Calculated properties

Crystal; Symmetry; Theory; Result
ZnCu₄Ca; F4̄3m; r2SCAN; "interband contribution to ε2 at 0.5 eV 71; interband contribution to ε2 at 0.75 eV 36; interband contribution to ε2 at 1 eV 25; interband contribution to ε2 at 1.25 eV 16; interband contribution to ε2 at 1.5 eV 12; interband contribution to ε2 at 2 eV 19"
Sr2SnO4; P42/ncm; r2SCAN; "in-plane (ab) hole effective mass 6.9 m_0; hole effective mass along the c axis 3.3 m_0"
Ba3YbRu2O9; P63/mmc; r2SCAN; "ωp 0.23 eV; rms Fermi velocity ⟨v_F²⟩^(1/2) 0.65 ×10⁵ m/s; ρ·λ 715 ×10⁻¹⁶ Ω m²; ωp,min 0.05 eV; plasma frequency along the direction where it is highest 0.28 eV; ρλ product along the best axis 509 ×10⁻¹⁶ Ω m²"
Al₆AuEu; P4/mmm; r2SCAN; magnetic moment per atom 0.00 Bohr magnetons per atom
Ag₂K₂GeSe₄; Fddd; r2SCAN+rVV10; "elastic constant C44 12.8 GPa; elastic constant C55 16.2 GPa; elastic constant C66 7.2 GPa"
Li5Ce3S8; R-3m; r2SCAN; N(EF) 0.80 per eV per atom
SnSc₂O; Pnma; r2SCAN; "elastic constant C44 37.6 GPa; elastic constant C55 33.4 GPa; elastic constant C66 48.8 GPa"
Rb3Ba2RuO6; C2/m; r2SCAN; volume 18.6 A^3/atom
Nb₆PbCs₂Cl₁₈; R3̄; r2SCAN+rVV10; elastic constant C15 -6.1 GPa
InZnRhSr; R3m; r2SCAN; resistivity × MFP, worst axis 45.8 ×10⁻¹⁶ Ω m²
ZrHf₂As; Cmcm; r2SCAN; density of states at the Fermi level with spin-orbit coupling 0.57 per eV per atom
K2FePu3O12; C2/m; r2SCAN; calculated VBM–CBM gap 0.81 eV